Simulation summary

crystal & system & theory & remark & result \\
\hline
hexagonal SiC (4H, P6₃mc) with 1.3×10²¹ S atoms/cm³ occupying 2.78% of the C positions & neutral dopants in a periodic supercell, hexagonal site with 4 Si neighbours, lattice fixed at the undoped host's r2SCAN values, site symmetry m, without spin-orbit coupling & HSE06 on r2SCAN geometries & not checked against measurements; another form is close in energy, and other methods may prefer it; one dopant per cell can't show mixed charge states & number of delocalized host-band carriers per dopant atom 0.00 \\
In-doped 4H-SiC (P6₃mc, 0.781% of C sites substituted, 3.8×10²⁰ cm⁻³) & periodic supercell, dopant charge state q = 0, h site next to 4 Si, undoped r2SCAN cell parameters, site point group 3m, SOC not included & LAK on r2SCAN geometries & not checked against measurements; another form is close in energy, and other methods may prefer it; one dopant per cell can't show mixed charge states & number of delocalized host-band carriers per dopant atom 0.00 \\
InGaZnO4 (R3m) with S on 2.78% of the O sites (1.4×10²¹ cm⁻³) & crystal with Ga and Zn in separate layers, periodic array of neutral dopants, site beside 1 Ga and 3 Zn, at the undoped r2SCAN lattice, site symmetry m, no spin-orbit coupling & HSE06 on r2SCAN geometries & not checked against measurements; another form is close in energy, and other methods may prefer it & number of delocalized host-band carriers per dopant atom 0.00; calculated minimum filled-to-empty band gap E_gap of the doped material across the Brillouin-zone sampling points 2.603 eV \\
C-doped GaP (F-43m, 7.7×10²⁰ cm⁻³, 3.12% of Ga sites substituted) & regularly spaced neutral dopants, constrained to the pristine r2SCAN cell, no SO coupling & TASK on r2SCAN geometries & not checked against measurements; one dopant per cell can't show mixed charge states & number of delocalized host-band carriers per dopant atom 0.00 \\
AlN (P63mc) at a doping level of 1.3×10²¹ cm⁻³ (2.78% substitution of N by S) & periodic array of neutral dopants, undoped r2SCAN lattice, site symmetry m, no SOC & TASK on r2SCAN geometries & not checked against measurements; one dopant per cell can't show mixed charge states & number of delocalized host-band carriers per dopant atom 0.00 \\
Zn2SnO4 (P4122) with 12.5% Si substitution for Sn (1.5×10²¹ cm⁻³) & regularly spaced neutral dopants, constrained to the pristine r2SCAN cell, no SO coupling & LAK on r2SCAN geometries & not checked against measurements & number of delocalized host-band carriers per dopant atom 0.00 \\
O-doped GaP (F-43m, 3.9×10²⁰ cm⁻³, 1.56% of P sites substituted) & regularly spaced neutral dopants, constrained to the pristine r2SCAN cell, no SO coupling & LAK on r2SCAN geometries & not checked against measurements; one dopant per cell can't show mixed charge states & number of delocalized host-band carriers per dopant atom 0.00 \\
hexagonal SiC (4H, P6₃mc) with 3.0×10²¹ Mg atoms/cm³ occupying 6.25% of the C positions & periodic array of neutral dopants, site beside 4 Si (quasi-cubic), at the undoped r2SCAN lattice, site symmetry 1, no spin-orbit coupling & HSE06 on r2SCAN geometries & not checked against measurements; the structure may be peculiar to so small a cell; another form is close in energy, and other methods may prefer it; one dopant per cell can't show mixed charge states & number of delocalized host-band carriers per dopant atom 0.00 \\